First-principles data

Crystal & Symmetry & System & Method & Work function Φ [eV] \\
\hline
InTaSe2(0001) surface & No. 187 & In termination above Se & DFT (r2SCAN) & 3.75 \\
Ti3TaC4 & Pm-3m & (210) surface, ending in Ti2C2 over TiTaC2 & DFT (r2SCAN) & 3.82 \\
TbNiGa(100) surface & No. 62 & Ga termination above Ni & DFT (r2SCAN) & 4.42 \\
TaNb5(110) surface & No. 65 & a half-occupied layer of Nb termination above Nb, Nb and Ta & DFT (r2SCAN) & 3.91 \\
LaPt2In(0001) surface & No. 194 & a half-occupied layer of Pt termination above In & DFT (r2SCAN) & 4.26 \\
cubic Laves phase TiCr2(100) surface & - & 2 Cr termination above Ti & DFT (r2SCAN) & 3.77 \\
Ti3SiN4(100) surface & No. 221 & Ti2N2 termination above TiSiN2 & DFT (r2SCAN) & 2.51 \\
MnCu7(111) surface & No. 225 & 4 Cu termination above MnCu3 & DFT (r2SCAN) & 4.78 \\
TaNb2B6(10-10) surface & No. 191 & 2 B (out of 3 B) termination above 2 B (out of 3 B) and TaNb2 & DFT (r2SCAN) & 4.88 \\
Bi6RuO12(10-1) surface & No. 2 & Bi termination above O and BiO & DFT (r2SCAN) & 4.53 \\
Ta3AlC & Cmcm & (130) surface, ending in Al over 3 Ta & DFT (r2SCAN) & 4.55 \\
SrIn3(0001) surface & No. 194 & SrIn3 termination above SrIn3 & DFT (r2SCAN) & 3.26 \\